First-principles data

r2SCAN gives the complex formed by interstitial nitrogen and substitutional boron on the gallium site in hexagonal gallium nitride (charge +3, Cs symmetry, local vibrational mode: the 7th highest of 13, mostly of atoms other than the defect's N and B, in a phonon gap) (remark: its lab check passed, but had no case like this) an isotope shift of the harmonic wavenumber (¹⁵N in place of ¹⁴N at the defect's N) of -1.6 cm-1 and an isotope shift of the harmonic wavenumber (¹⁵N in place of ¹⁴N at an N 1.46 Å from the defect's B) of -9.4 cm-1.